Calculated properties

compound, case, functional, remark, "q_N (IAO, ground state) [e]"
Si₂N₂O layer on the (001) surface of silicon, N atom (bonded to 3 Si at 1.76 to 1.78 Å; 2.4 Å from the defect's centre; 0.2 Å into the Si from the interface) at an O vacancy (charge 0; 0.5 Å into the amorphous Si2N2O from the interface) in a stack, HSE06, one small model of the interface, -1.05
HfO₂ layer on the (001) surface of silicon, added N atom (bonded to 2 H at 1.01 to 1.02 Å and 1 Si at 1.73 Å; 0.7 Å into the amorphous HfO2 from the interface) at a Si dangling bond (backed by two Si and one O) with added NH2 (charge 0; 0.4 Å into the amorphous HfO2 from the interface) in a stack, HSE06, one small model of the interface, -0.91
(0001) GaN capped with Al₂O₃, N atom (bonded to 3 Ga at 1.84 Å; 2.3 Å from the defect's centre; 6.4 Å into the GaN from the interface at the N face (000-1) of GaN) at a Ga vacancy (charge -3; 4.2 Å into the GaN from the interface at the N face (000-1) of GaN) in a stack, HSE06, one small model of the interface; the glass has partly ordered, -0.92
Si3N4 on the polar faces of GaN, N atom (bonded to 4 Si at 1.85 to 2.07 Å; 3.2 Å from the defect's centre; 5.5 Å into the amorphous Si3N4 from the interface at the N face (000-1) of GaN) at an N vacancy (charge +3; 3.7 Å into the amorphous Si3N4 from the interface at the Ga face (0001) of GaN) in a stack, HSE06, one small model of the interface; includes a wider rearrangement of the stack; a bond of the stack has broken; a lower structure may be missing, -1.01
(0001) GaN capped with Al₂SiO₅, N atom (bonded to 3 Ga at 1.92 to 1.94 Å; 0.0 Å from the defect's centre; 1.2 Å into the GaN from the interface at the N face (000-1) of GaN) at an N dangling bond (backed by three Ga) (charge 0; spin moment 1 μB; 1.2 Å into the GaN from the interface at the N face (000-1) of GaN) in a stack, HSE06, one small model of the interface, -0.57
GaN/SiO₂ heterostructure formed on the polar surfaces of GaN, N atom (bonded to 3 Ga at 1.87 to 1.94 Å and 1 Ge at 2.03 Å; bonded to the added Ge; 1.6 Å into the GaN from the interface at the Ga face (0001) of GaN) at a Ga dangling bond (backed by three N) with Ge in place of the Ga (charge 0; 0.4 Å into the GaN from the interface at the Ga face (0001) of GaN) in a stack, HSE06, one small model of the interface, -0.87
Al₀.₂₅Ga₀.₇₅N/Si₃N₄ heterostructure formed on the polar surfaces of Al₀.₂₅Ga₀.₇₅N, N atom (bonded to 1 Al at 1.89 Å and 3 Ga at 1.93 to 1.98 Å; 3.9 Å from the defect's centre; 1.4 Å into the Al0.25Ga0.75N from the interface at the metal face (0001) of Al0.25Ga0.75N) at interstitial H (charge -1; 2.6 Å into the Al0.25Ga0.75N from the interface at the metal face (0001) of Al0.25Ga0.75N) in a stack, HSE06, one small model of the interface, -0.93
HfO₂ on InGaZn₄O₇ (both amorphous), added N atom (bonded to 2 O at 1.20 to 1.27 Å and 1 Zn at 2.19 Å; 1.5 Å into the amorphous InGaZn4O7 from the interface) at an O vacancy with 2 N in place of 2 O beside it (charge +6; 1.3 Å into the amorphous InGaZn4O7 from the interface) in a stack, HSE06, one small model of the interface; includes a wider rearrangement of the stack; an unsure alignment; atoms move off their sites; the defect has rebonded away from its first site, 0.27